First-principles data

FeNb8 in Fmmm, No. 69, pressure: 4 GPa; PBEsol; density of states within about 0.2 eV of the Fermi energy 0.947 states/eV per atom
PdRhAs in P4/nmm, No. 129; TASK; density of states within about 0.2 eV of the Fermi energy 0.138 states/eV per atom
In4SeS in Amm2, +1.5% biaxial strain in the (001) plane, other dimensions held; HSE06; density of states within about 0.2 eV of the Fermi energy 0.175 states/eV per atom; strain-induced change in total energy 3.065 meV/atom; mean biaxial stress (tension positive) 1.191 GPa
ZrSn2SeTe5 in P3m1, No. 156; r2SCAN+D3(BJ); density of states within about 0.2 eV of the Fermi energy 0.215 states/eV per atom